bilayer of GaSe-type GaInSe2 (Se-Ga-In-Se from the bottom) on GaSe-type GaInSe2 (Se-In-Ga-Se from the bottom) sliding from AbbA BccB to AbbA CaaC stacking, stacking written from the bottom layer up, anion sites capitalized by rev-vdW-DF2 (remark: not checked against measurements; sensitive to the choice of valence shells) -> shear domain-wall energy per unit length in the FK model 0.660 eV/nm, tensile domain-wall energy per unit length in the FK model 1.077 eV/nm, Frenkel–Kontorova soliton width for a tensile wall 5.90 nm
Ge, I on a lattice site, charge state +1, free-carrier scattering neglected, defect concentration 1 × 10²⁰ cm⁻³ by HSE06 (partly with r2SCAN force constants) + T-matrix and Boltzmann transport (remark: the same calculation in r2SCAN missed its lab check on dopants that give free carriers; rough, as its electronic state depends on the k-points; the force constants are rough) -> average phonon-defect relaxation rate 1/τ at 0.5 THz, force-constant change only 0.20 ns⁻¹, average phonon-defect relaxation rate 1/τ at 1 THz, force-constant change only 3.8 ns⁻¹, average phonon-defect relaxation rate 1/τ at 1.5 THz, force-constant change only 63 ns⁻¹, average phonon-defect relaxation rate 1/τ at 2 THz, force-constant change only 150 ns⁻¹, average phonon-defect relaxation rate 1/τ at 3 THz, force-constant change only 80 ns⁻¹, average phonon-defect relaxation rate 1/τ at 4 THz, force-constant change only 96 ns⁻¹
pristine Ru(0001) slab, band of the Co-C stretch of C bonded to Co, O and three Ru (one mode per cell) at the reacting site after the step CoCp(CO)2 → Co(C5H5)(CO)* + CO*, A_cell = 1.0 nm² by r2SCAN+rVV10 (remark: the product may have lower forms) -> mean bond length ⟨r⟩ of the stretching bonds 1.795 angstrom, longitudinal Cartesian force constant between the bonded atoms 10.8 eV/Å², band composition (share of the assigned motion) 46 %
outdiffusion of sulfur at the IrSi(011) surface with Si termination, b < a < c convention, S at 1.3 atoms/nm², hopping from its ground-state site 2.15 to 4.3 Å deep to that within 2.15 Å by rev-vdW-DF2 (remark: not checked against measurements; a whole plane shifted sideways, so it may depend on the slab's size) -> zero-point-exclusive overall barrier height 1.32 eV, barrier zero-point correction ΔZPE -0.04 eV, pre-exponential factor at 300 °C 1.2e+13 s⁻¹
SiH3SiH2 adsorbed on F-precovered (17.7 nm⁻²) Si-terminated Mo3Si(110), lateral cell area: 1.35 nm² by RPBE//rev-vdW-DF2 (remark: the same calculation in rev-vdW-DF2 missed its lab check on clean surfaces; the surface itself rearranges; the layer rearranges into a higher form than its reference, and a lower one may exist; an adsorbed state may be short-lived; an adsorbate has partly split) -> change in E_ads with respect to the pristine surface (positive = less strongly bound) 2.79 eV
reaction AlH3(N(CH3)3)* → AlH3* + N(CH3)3* on Al-terminated Al3Ta(110) precovered with 5.7 I per nm², lateral cell area: 1.4 nm² by harmonic transition-state theory on r2SCAN+rVV10//rev-vdW-DF2 (remark: the same calculation in rev-vdW-DF2 missed its lab check on clean surfaces' barriers; the layer rearranges into a higher form than its reference, and a lower one may exist; an adsorbed state may be short-lived; the surface itself rearranges; only an estimate, as no saddle converged; may be too fast, as any rise to the separated fragments isn't counted) -> log10(k_1/s⁻¹), forward step, T = 200 °C 0.6, log10(k_1/s⁻¹), forward step, T = 300 °C 3.0, log10(k_1/s⁻¹), forward step, T = 400 °C 4.6
SiCl2SiCl3–Cl bond-breaking step Si2Cl6* → SiCl2SiCl3* + Cl* on Si-terminated NiSi2(111) with 5.2 CH2CHCH2 nm⁻² preadsorbed, lateral cell area: 1.15 nm² by harmonic transition-state theory on optB88-vdW//rev-vdW-DF2 (remark: the same calculation in rev-vdW-DF2 missed its lab check on clean surfaces' barriers; the layer has a lower arrangement that the search missed; the surface itself rearranges; the search may have missed a lower arrangement of the layer; the barrier may be too low, as DFT didn't follow the whole path; may be too fast, as any rise to the separated fragments isn't counted) -> log10 of the reactive sticking coefficient at 300 °C, neglecting site blocking by the layer -15.5
monoclinic ZrO2 [P21/c], substitutional Ir impurity at the Zr site, spin-polarized, total moment 1 μB at charge state -4 and 0 μB at charge state -5 by r2SCAN + one-dimensional multiphonon theory with HSE06 coupling (remark: it has rearranged away from the named sites; one charge is never the lowest (negative U); other routes probably dominate; the repulsion is overstated; such values missed their lab check badly, and real capture can be far faster) -> electron capture cross section by direct multiphonon emission at room temperature for the defect in charge state -4 2e-23 cm²
bare Re(0001), ordered monolayer of the phosphonic acid C6H7O3P (R-PO(OH)2 → RPO3H* + ½ H2, R = phenyl), 3.81 molecules per nm², 2 per cell by optB88-vdW on rev-vdW-DF2 geometries (remark: not checked against measurements; noisy by about 0.05 eV) -> surface work function prior to functionalisation 5.25 eV
monoclinic HfO2, hafnium–oxygen divacancy, 3-fold Hf-coordinated O site, mean distance 2.08 Å, total magnetic moment 0 μB for q = -2 and 1 μB for q = -3, metastable configuration for q = -2 by HSE06 (remark: such values missed their lab check) -> relaxation energy in charge state -2, from the equilibrium geometry of charge state -3 1.21 eV, mean number of phonons emitted (Huang–Rhys factor) on relaxing in charge state -2 from the charge -3 geometry 40, effective mode energy in charge state -2, one-dimensional -2/-3 configuration coordinate 25 meV, relaxation energy in charge state -3, from the equilibrium geometry of charge state -2 1.11 eV, mean number of phonons emitted (Huang–Rhys factor) on relaxing in charge state -3 from the charge -2 geometry 37, effective mode energy in charge state -3, one-dimensional -2/-3 configuration coordinate 24 meV
HF/β-Si3N4(0001) (adsorbed amount 4.0 nm⁻², surface groups before adsorption: 6.0 F/nm² and 6.0 NH/nm²), reaction HF(g) → HF(surface, split or whole), A = 1.50 nm² per surface cell by rev-vdW-DF2//r2SCAN+rVV10 (remark: not checked against measurements; a rebuilt layer, which a real surface needn't reach) -> mean differential reaction energy over the coverage step from 2.7 per nm² to this coverage -0.91 eV
the reaction Ni(CH2CHCH2)(Cp)* → Ni(CH2CCH2)(Cp)* + H* on Ni-terminated δ-Ni2Si(100) (axes b < a < c) precovered with 5.7 CH3 per nm², 1.05 nm² cell by harmonic transition-state theory on optB88-vdW//rev-vdW-DF2 (remark: the same calculation in rev-vdW-DF2 missed its lab check on clean surfaces' barriers; the layer rearranges into a higher form than its reference, and a lower one may exist; may be too fast, as any rise to the separated fragments isn't counted) -> log10(k_1/s⁻¹), forward step, T = 200 °C 5.0, log10(k_1/s⁻¹), forward step, T = 300 °C 6.4, log10(k_1/s⁻¹), forward step, T = 400 °C 7.4
GaN, pair made of a substitutional Sc impurity at the Ga site and a N self-interstitial, C1 geometry, q = -1 by RPBE at r2SCAN's lattice (remark: the structure may be metastable in r2SCAN) -> N–N bond length at the defect 1.451 angstrom
AlN, pair made of a substitutional Ge impurity at the Al site and a substitutional Li impurity at the Al site, charge +1, spin 1, about C1 symmetry, nucleus: Ge with 4 N at 1.82 to 1.89 Å, part of the defect, 5.01 Å from the atom with the most spin by HSE06 (remark: the ground state is unsure; the isotropic part lacks core polarization) -> ⁷³Ge hyperfine principal value A_1 (ordered by increasing magnitude) 0.28 MHz, germanium-73 hyperfine tensor eigenvalue with the middle absolute value 0.36 MHz, largest-magnitude principal value of the ⁷³Ge hyperfine tensor 0.41 MHz
the gas-phase abstraction Ti(CH3CH(CH3)O)4 + H → Ti(CH3CH(CH3)O)3(CH3C(CH3)O) + H2 by PW6B95-D3(BJ)//ωB97X-D3(BJ) (remark: the same calculation in ωB97M-V missed its lab check on transition metals' reaction enthalpies) -> H(products) − H(reactants) at 298 K -64.6 kJ mol⁻¹
anatase TiO2 [I41/amd], Ge on Ti's site, net spin 1 μB at charge +1 and 0 μB at charge 0 by HSE06 (remark: such values missed their lab check) -> effective mode energy in charge state +1, one-dimensional +1/0 configuration coordinate 39 meV, relaxation energy in charge state 0, from the equilibrium geometry of charge state +1 1.49 eV, mean number of phonons emitted (Huang–Rhys factor) on relaxing in charge state 0 from the charge +1 geometry 29, effective mode energy in charge state 0, one-dimensional +1/0 configuration coordinate 46 meV, luminescence band width at 0 K for capture of an electron by the defect with charge +1 0.65 eV
reaction Si2H6* → 2 SiH3* on Si-terminated MnP-type RhSi(011) (axes b < a < c) precovered with 12.6 Si per nm², lateral cell area: 1.58 nm² by harmonic transition-state theory on RPBE//rev-vdW-DF2 (remark: the search may have missed a lower arrangement of the layer; the reactant is unbound in this method, so this means little) -> log10(k_1/s⁻¹), forward step, T = 200 °C 1.7, log10(k_1/s⁻¹), forward step, T = 300 °C 3.5, log10(k_1/s⁻¹), forward step, T = 400 °C 4.7
a 2-atom Au cluster on bare InP(110), lowest heaped or upright form by r2SCAN+rVV10 -> r_min(Au-Au) within the cluster 2.50 angstrom, shortest distance to a surface P atom 2.32 angstrom, q_B(cluster) -0.36 e, μ_spin(cluster), Hirshfeld 0.0 Bohr magnetons, binding energy of the cluster to the surface, relative to the free cluster in the same frozen geometry (positive if bound) 2.17 eV
cubic C [Fd-3m], cleavage fracture on (310) planes, cut within an atomic layer, leaving some of its atoms on each side by r2SCAN (remark: this cut was chosen for its relaxed work, and a flat one may break fewer bonds; on a k-mesh that may miss the band edges) -> calculated E_g (rigid opening δ = 0.15 Å) 4.08 eV, calculated E_g (rigid opening δ = 0.3 Å) 3.28 eV, calculated E_g (rigid opening δ = 0.45 Å) 2.07 eV, calculated E_g (rigid opening δ = 0.56 Å) 1.18 eV, calculated E_g (rigid opening δ = 0.6 Å) 0.87 eV, calculated E_g (rigid opening δ = 0.8 Å) 0.62 eV
beta-Ga2O3 [C2/m], pair made of a substitutional Al impurity at the Ga site and a substitutional Ti impurity at the Ga site, charge +1, on the Ga site with 6 O at 1.94 to 2.07 Å, atom: Al with 6 O at 1.87 to 2.01 Å, part of the defect by PBEsol ΔSCF on r2SCAN geometries (remark: such values missed their lab check, which had only other elements) -> Al 2p core-level shift with respect to Al_Ga in the 0 charge state 0.48 eV
the gas-phase dissociation MgPhCl → MgCl + Ph by CCSD(T)//ωB97X-D3(BJ) (remark: not checked against measurements) -> energy required to break the bond at T = 0 K 3.17 eV
monoclinic As2Te3, substitutional Cd impurity at the As site, 4i Wyckoff site, 6 Te neighbours, mean distance 2.87 Å by HSE06 -> nearest-neighbour Cd–Te distance, charge state +1 2.71 angstrom, Cd displacement from the ideal lattice site, charge state +1 0.79 angstrom, nearest-neighbour Cd–Te distance, charge state -1 2.89 angstrom, Cd displacement from the ideal lattice site, charge state -1 0.16 angstrom
pristine (111) facet of Au, ordered monolayer of the alkyne C8H6 (R-C≡CH → RCC* + ½ H2, R = phenyl), 3.43 molecules/nm², 1 per cell by BEEF-vdW on rev-vdW-DF2 geometries (remark: this kind of calculation missed its lab check; such changes were mostly too negative; without the herringbone reconstruction) -> Φ_coated − Φ_uncoated -1.64 eV
the reaction WF6(g) + 3/4 Si2H6(g) → W(s) + 3/2 SiF4(g) + 9/4 H2(g) by ωB97M-V with measured sublimation enthalpies (remark: this method missed its lab check) -> enthalpy change of the reaction at 298 K -6.42 eV
monoclinic ZrO2(010) between TiN(001) electrodes, O atom (bonded to 1 Al at 1.89 Å, 3 Zr at 2.19 to 2.38 Å and 1 Ti at 2.23 Å; bonded to the added Al; 2.2 Å into the monoclinic ZrO2(010) from the electrode's outer plane) at Al on N's site (2.4 Å into the monoclinic ZrO2(010) from the electrode's outer plane) in a stack by LAK ΔSCF on r2SCAN geometries (remark: atoms' shifts narrowly missed their lab check; one small model of the interface; the stack has a lower, rebuilt form; includes a wider rearrangement of the stack; atoms move off their sites; the stack's own moments are left out; the oxide's binding energies are probably too high) -> O 1s CEBE (zero at E_F, scale calibrated to one measured line) 531.75 eV
gaseous CrO2(NEtMe)2, name: bis(ethylmethylamido)dioxochromium by G0W0@ωB97X-D3(BJ)//ωB97X-D3(BJ) (remark: not checked against measurements) -> ionisation energy of occupied level 13, counted from the highest, degenerate levels grouped 13.9 eV, ionisation energy of occupied level 14, counted from the highest, degenerate levels grouped 14.2 eV, ionisation energy of occupied level 15, counted from the highest, degenerate levels grouped 15.2 eV, ionisation energy of occupied level 16, counted from the highest, degenerate levels grouped 15.2 eV, ionisation energy of occupied level 17, counted from the highest, degenerate levels grouped 16.0 eV, ionisation energy of occupied level 18, counted from the highest, degenerate levels grouped 16.5 eV
trigonal W2C [P-31m], substitutional Mg impurity at the W site by optB86b-vdW on r2SCAN geometries (remark: not checked against measurements) -> solution energy of Mg relative to bulk Mg and bulk W 0.19 eV
trigonal Ni2Al3 [P-3m1], I hopping between interstitial positions, I on the Al site with that Al atom displaced, slowest direction, in the (001) plane by r2SCAN+rVV10 + harmonic transition-state theory on rescaled r2SCAN geometries and vibrations (remark: not checked against measurements; the lowest interstitial has a host atom off its site, which may take a high barrier to reach; in the undisturbed crystal it would dissolve less, bind to vacancies much more strongly and perhaps move faster; one saddle of the network is mostly a move of host atoms, with an assumed prefactor; most of the impurity would be trapped at vacancies, so a measured diffusivity would be lower; reaching this path from the most stable site may cost more) -> log₁₀[D(100 °C)/(m² s⁻¹)] -28.3, log₁₀[D(400 °C)/(m² s⁻¹)] -18.8, log₁₀[D(800 °C)/(m² s⁻¹)] -14.5, apparent activation energy of the diffusion coefficient at 400 °C 1.57 eV, log10 D_0 (D_0 in m²/s, T = 400 °C) -7.1
reaction MoCp2Cl2* → Mo(cyclo[CCHCHCHCH])CpCl2* + H* on Mo(110) precovered with 1.7 (Cp) per nm², lateral cell area: 1.75 nm² by harmonic transition-state theory on optB88-vdW//rev-vdW-DF2 (remark: the same calculation in rev-vdW-DF2 missed its lab check on clean surfaces' barriers; an adsorbed state may be short-lived; the barrier may be too low, as DFT didn't follow the whole path; may be too fast, as any rise to the separated fragments isn't counted) -> log10(k_1/s⁻¹), forward step, T = 200 °C 10.3, log10(k_1/s⁻¹), forward step, T = 300 °C 10.7, log10(k_1/s⁻¹), forward step, T = 400 °C 11.1
O diffusion along the coincidence interface of Cu(111) with O-terminated α-quartz SiO2(0001), 4:1 surface unit cells, twist angle 0°, in-plane strain in SiO2 of 2.8% and 2.8% by r2SCAN (remark: this method missed its lab check; an idealized interface) -> Arrhenius activation energy for diffusion along [-101], including any point-defect formation term 1.04 eV
alpha-Al2O3 [R-3c], F on O's site next to Hf on Al's site, charge -1, spin 1/2, about C1 symmetry, nucleus: Al with 1 F at 1.76 Å and 5 O at 1.93 to 2.01 Å, 3.01 Å from the atom with the most spin by HSE06 (remark: the isotropic part lacks core polarization) -> smallest-magnitude principal component of A(²⁷Al) 60.8 MHz, intermediate-magnitude principal component of A(²⁷Al) 61.5 MHz, aluminum-27 A-tensor principal value with the largest magnitude 79.3 MHz
MgO [Fm-3m], Ti on Mg's site next to a vacancy of Mg, charge -2, spin 1, about C2v symmetry, nucleus: O with 6 Mg at 2.10 to 2.12 Å, 4.76 Å from the atom with the most spin, mean of 4 alike by PBEsol on HSE06 geometries -> isotropic part of the ¹⁷O hyperfine tensor -1.62 MHz, axial component of the ¹⁷O hyperfine tensor, (A∥ − A_iso)/2 -0.12 MHz, e²qQ/h for ¹⁷O 0.06 MHz, local spin population from Voronoi analysis 0.001 electrons